First-principles data

1. InGa$_3$Al$_3$Sb$_7$ (space group #8): DFT (PBEsol) avg. NN distance at the Sb site (4 neighbors) 2.683 Å
2. ordered Si$_{0.5}$Ge$_{2.5}$N$_4$ (space group #6), +2.25% [010]/[001] shear strain: DFT (PBE) calculated E$_{gap}$ 2.2 eV
3. Co$_3$PO$_4$F$_3$ (space group #146): r2SCAN meta-GGA net magnetization 0.0 μ_B/atom
4. rubidium trisulfide (space group #36): DFT (PBEsol) harmonic mean of the directional hole effective masses 2.573 m_0